First-principles data

The 11 O atoms (those within 4 Å of the defect) at an O vacancy (charge +2; the missing O was bonded to 2 In and 2 Zn; nearest metals Zn at 2.3 Å, In at 2.5 Å, Zn at 3.1 Å, Ga at 3.3 Å and In at 3.3 Å) in amorphous InGaZnO4 of low density (5.24 g/cm³) was studied in DFT (r2SCAN) (remark: not checked against measurements; a learned potential made the glass; without the cell's charged background, about 0.2 eV higher per unit of positive charge), where its average initial-state O 1s core-level binding energy shift relative to the same atoms in the defect-free structure equals 0.07 eV.